DFT results

Li2Mg2In3P5 (I-4m2)
functional: r2SCAN+rVV10
theoretical density: 3.59 g/cm3
decomposition energy ΔEd (compound minus competing phases): 34 meV/atom
energy of cohesion: 3.30 eV per atom

Zn2GaSbN4 (Pna21)
functional: DFT (r2SCAN)
theoretical density: 6.31 g/cm3
decomposition energy ΔEd (compound minus competing phases): 29 meV/atom
energy of cohesion: 3.60 eV per atom